Computed values

Formula  System  Functional  Remark  Result
gaseous Zn(allyl)Me  name: (allyl)(methyl)zinc  ωB97X-D3(BJ)  -  shortest centre–ligand Zn–C bond distance 1.942 angstrom; longest centre–ligand distance r<sub>max</sub>(Zn–C) 3.703 angstrom; C-Zn-allyl angle 151 degrees
gaseous ZnMeEt⁺  doublet, cation of: ethyl(methyl)zinc  ωB97X-D3(BJ)  -  shortest centre–ligand Zn–C bond distance 1.957 angstrom; longest centre–ligand distance r<sub>max</sub>(Zn–C) 2.155 angstrom; C–Zn–C angle 179 °
gaseous Zn(allyl)Cl⁺  doublet, cation of: (allyl)chlorozinc  ωB97X-D3(BJ)  -  shortest centre–ligand Zn–C bond distance 2.077 angstrom; longest centre–ligand distance r<sub>max</sub>(Zn–C) 3.264 angstrom; internuclear separation R(Zn–Cl) 2.057 angstrom; Cl-Zn-allyl angle 150 degrees
gaseous ZnMe(CH2Ph)⁺  doublet, cation of: (benzyl)(methyl)zinc  ωB97X-D3(BJ)  -  shortest centre–ligand Zn–C bond distance 1.927 angstrom; longest centre–ligand distance r<sub>max</sub>(Zn–C) 2.096 angstrom; C–Zn–C angle 177 °
gaseous ZnMe(tBu)  -  PBE0-D3(BJ)  -  shortest Zn–C bond distance between the central atom and a ligand 1.930 angstrom; longest Zn-C bond length, centre to ligand 1.963 angstrom; IAO atomic charge at the Zn center 1.14 e; central-atom Zn charge from Bader charge analysis 0.80 e
gaseous ZnEt(iPr)  name: ethyl(isopropyl)zinc  ωB97X-D3(BJ)  -  shortest centre–ligand Zn–C bond distance 1.956 angstrom; longest centre–ligand distance r<sub>max</sub>(Zn–C) 1.964 angstrom; C–Zn–C angle 179 °
gaseous ZnEt(vinyl)⁻  doublet, anion of: ethyl(vinyl)zinc  ωB97X-D3(BJ)  the ion is at best metastable  shortest centre–ligand Zn–C bond distance 2.017 angstrom; longest centre–ligand distance r<sub>max</sub>(Zn–C) 2.027 angstrom; C–Zn–C angle 131 °
gaseous Zn(allyl)2⁺  doublet, cation of: bis(allyl)zinc  ωB97X-D3(BJ)  -  shortest centre–ligand Zn–C bond distance 2.010 angstrom; longest centre–ligand distance r<sub>max</sub>(Zn–C) 3.264 angstrom; allyl-Zn-allyl angle 87 degrees
gaseous Zn(allyl)Me⁺  doublet, cation of: (allyl)(methyl)zinc  ωB97X-D3(BJ)  -  shortest centre–ligand Zn–C bond distance 1.926 angstrom; longest centre–ligand distance r<sub>max</sub>(Zn–C) 3.329 angstrom; C-Zn-allyl angle 155 degrees
gaseous ZnMe2(NMe3)⁺  doublet, cation of: dimethyl(trimethylamine)zinc  ωB97X-D3(BJ)  -  shortest centre–ligand Zn–C bond distance 1.953 angstrom; longest centre–ligand distance r<sub>max</sub>(Zn–C) 2.248 angstrom; internuclear separation R(Zn–N) 2.014 angstrom; C–Zn–C angle 102 °; smallest C–Zn–N bond angle 108 °; largest angle subtended at Zn by C and N 151 °
gaseous ZnMe(iPr)⁺  doublet, cation of: isopropyl(methyl)zinc  ωB97X-D3(BJ)  -  shortest centre–ligand Zn–C bond distance 1.942 angstrom; longest centre–ligand distance r<sub>max</sub>(Zn–C) 2.160 angstrom; C–Zn–C angle 179 °
gaseous ZnMe(nBu)  name: butyl(methyl)zinc  ωB97X-D3(BJ)  -  shortest centre–ligand Zn–C bond distance 1.945 angstrom; longest centre–ligand distance r<sub>max</sub>(Zn–C) 1.955 angstrom; C–Zn–C angle 180 °
gaseous ZnCpMe⁻  doublet, rearranged, anion of: (cyclopentadienyl)(methyl)zinc  ωB97X-D3(BJ)  the ion is at best metastable  shortest zinc–carbon distance 2.017 angstrom